DFT results

Compound & Space group & Case & Method & Remark & Result \\
\hline
rhombohedral Ba$_2$CaO$_6$Sb & R$\bar{3}$ & - & r²SCAN & - & spin wave stiffness 660 meV Å²; exchange stiffness 1.7 pJ/m \\
V15WFe4 & P4/mmm & - & r2SCAN + SOC & - & magnetic anisotropy constant -0.54 MJ/m³; magnetic anisotropy energy -0.062 meV per magnetic atom \\
monoclinic AlV & P2$_1$/m & - & r2SCAN + SOC & - & orbital moments (spins along [−0.02 0 1], V) -0.013 μB \\
hexagonal Al$_9$Fe$_2$Sr & P6/mmm & - & r2SCAN + SOC & - & orbital moments (spins along c, Fe) 0.023 μB; orbital moments (spins along a, Fe) 0.031 μB \\
orthorhombic VS (vanadium monosulfide) & Cmcm & - & r2SCAN + SOC & - & magnetic anisotropy constant 0.028 MJ/m³; magnetic anisotropy energy 0.0055 meV per magnetic atom \\
rhombohedral Ba$_3$O$_{12}$Sb$_2$SrY$_2$ & R3 & electrons & HSE06 + SOC & - & highest power factor over relaxation time (with a coefficient of at least 100 microvolt per K, 600 K) 15 ×10¹⁰ W/(m K² s) \\
tetragonal Al$_4$Fe$_5$Si & P4/mmm & - & r²SCAN & - & states at the Fermi level per eV per atom of its element (Fe 3d) 0.60; states at the Fermi level per eV per atom of its element (Al 3p) 0.12; states at the Fermi level per eV per atom of its element (Si 3p) 0.065 \\
KMnO2 & P21/m & - & r²SCAN & - & Curie Weiss temperature -354 K \\
hexagonal GaNbPt & P$\bar{6}$m2 & - & r²SCAN & - & field gradient Vzz (Pt) 14.2 ×10²¹ V/m²; field gradient's asymmetry (Pt) 0.00 \\
AgYTe$_2$(001) (P$\bar{4}$2$_1$m)/GeO$_2$(10$\bar{1}$1) (P3$_1$21) interface & - & - & r2SCAN+rVV10 & - & work of separation 0.83 J/m²; interface dipole -0.58 eV \\
CrAl2 & Cmcm & - & r²SCAN & - & Curie Weiss temperature -83 K \\
alpha-NaFeO2-type HfN$_2$Sr & R$\bar{3}$m & Nb$_{Hf}$ defect, in the growth environment that most promotes this defect & r2SCAN with HSE06 band edges & further charges may be stable & formation energy with Fermi level at valence band top (charge +1) -0.77 eV; formation energy with Fermi level at valence band top (charge 0) 0.42 eV \\
Fe3IrPd12 & P4/mmm & - & r²SCAN & - & field gradient Vzz (Ir) -5.63 ×10²¹ V/m²; field gradient's asymmetry (Ir) 0.00; quadrupole coupling size (Ir) 111 MHz; highest NQR line (Ir) 55.5 MHz \\
triclinic AuO$_4$Se & P$\bar{1}$ & calculated at 300 K & r2SCAN+rVV10 & - & median free path (heat carriers) 7.9 nm; median lifetime (heat carriers) 5.5 ps \\
tetragonal AuLa$_4$Rh & P4/mcc & - & r²SCAN & - & states at Fermi level 0.91 per eV per atom; unenhanced Sommerfeld coefficient 12.78 mJ/(mol K²) \\
pyrochlore KO$_6$Os$_2$ & - & 189Os Mössbauer spectrum & r²SCAN & - & quadrupole coupling (Os) -5.22 mm/s; field gradient Vzz (Os) -7.34 ×10²¹ V/m²; field gradient's asymmetry (Os) 0.28 \\